compound  space group  functional  remark  electron band mass [mₑ]
HgCd5S4Se2  C2  HSE06+D3(BJ)  -  0.16
YAgS2  C2  vdW-DF-cx  -  0.48
Zn2CdMgTeS3  Cm  PBEsol  -  0.16
ordered PbSe0.5S1.5  Pm  r²SCAN  -  0.57
SrAu2SiSSe3  P1  r²SCAN  -  0.29
Ca3AsFBr2  P4/mmm  r²SCAN  -  0.42
PdP2S6  Pmna  r²SCAN  -  1.28
Ba4CdTe5  I4/mmm  vdW-DF2  -  0.19
Pb4GeSe2Te3  R3m  LDA  -  0.11
Ba2BiSbO2Te3  Cm  r²SCAN  -  0.28
Tl3In2I5  C2/m  r²SCAN  doubtful  0.30
ZrHfS3Se  Pm  WC  doubtful  0.59
Ga3In3As2P4  Pmm2  HSE06  -  0.08
Sn2Ca4Te3Se3  C2/m  PBEsol  doubtful: it relaxed to a cell whose proportions differ from the given one's by over 8%  0.26
Al3InAsSb3  Amm2  r²SCAN  -  0.09
SnGa2MgO6  P-3m1  r²SCAN+D3(BJ)  -  0.32
Rb2TaSBr5  I4mm  r²SCAN+rVV10  doubtful  1.21
MgAs2O6  C2/m  PBEsol  -  0.42
HgMg4SSe4  R3m  r²SCAN  -  0.18
TiCdN2  R-3m  PBEsol  -  1.19
BaLi2Te2  P-3m1  r²SCAN+D3(BJ)  doubtful  0.58
Na2BaSrSb2  P-4m2  r²SCAN+D3(BJ)  -  0.35
MgSnF6  Fm-3m  LDA  -  0.61
Al2Se5  I4/m  r²SCAN  -  0.65